r²SCAN+rVV10 with HSE06 band edges gives Ag(110) (Fm-3m) on top of MgSiN<sub>2</sub>(010) (Pna2<sub>1</sub>) (remark: this method failed a lab check: a barrier's change between two metals on one substrate) a Schottky barrier height for electrons of 2.86 eV and a Schottky barrier height for holes of 2.72 eV.

r²SCAN+rVV10 predicts that WS<sub>2</sub>(0001) (P6<sub>3</sub>/mmc) with a VB<sub>2</sub>(10-11) (P6/mmm) overlayer (remark: this method failed a lab check: work of separation) has a separation work of 0.544 J m⁻².

r²SCAN+rVV10 gives SrZrO<sub>3</sub>(110) (Pm-3m) with an Y<sub>3</sub>TaO<sub>7</sub>(100) (C222<sub>1</sub>) overlayer a separation work of 1.64 J m⁻², a shortest nearest-neighbour distance across the interface of 2.06 angstrom and an interface dipole of -1.07 eV.

r²SCAN+rVV10 predicts that KLaTe<sub>2</sub>(10-14) (R-3m) with a ScNbO<sub>4</sub>(010) (P2/c) overlayer has a separation work of 1.01 J m⁻², a shortest nearest-neighbour distance across the interface of 2.57 angstrom and an interface dipole of -0.275 eV.

r²SCAN+rVV10 gives a film of Pb(001) on Ti<sub>2</sub>N(111) (anti-rutile structure) an ideal work of separation (W<sub>sep</sub>) of 1.49 J m⁻², an adhesion work (no more than twice the surface energy of the metal) of 0.933 J m⁻², a contact angle of 0 degrees and a vertical distance across the interface of 2.45 angstrom.

dielectric-dependent PBE0 predicts that the a-Si<sub>0.8</sub>Zn<sub>0.2</sub>O<sub>1.8</sub>–GaN interface (remark: a learned potential made the glass) has a theoretical insulator band gap of 8.28 eV.

r²SCAN+rVV10 with HSE06 band edges predicts that F-43m CdS(110) on Pnma CaSnO3(001) has a valence-band offset (film minus the substrate) of 1.24 eV and a conduction-band offset (film minus the substrate) of -0.854 eV.

r²SCAN+rVV10 with HSE06 band edges predicts that V<sub>2</sub>AlC(0001) (P6<sub>3</sub>/mmc) on top of BaGeO<sub>3</sub>(001) (P2<sub>1</sub>2<sub>1</sub>2<sub>1</sub>) (remark: this method failed a lab check: a barrier's change between two metals on one substrate) has a Schottky barrier height for electrons of 1.14 eV and a Schottky barrier height for holes of 4.37 eV.